DFT results

Compound & Case & Functional & Minimum Sn-Ni internuclear distance [Å] & Minimum Sn-Al internuclear distance [Å] & Bader charge on the tin solute [e] & Δδ_n (normal expansion, relative to clean GB) [Å] \\
\hline
Sn substituting for Ni at the Σ3 (111)[1-10] symmetric tilt grain boundary in CsCl-type NiAl & 1.76 solute atoms per nm² & r2SCAN & 2.37 & 2.69 & -1.08 & 0.20 \\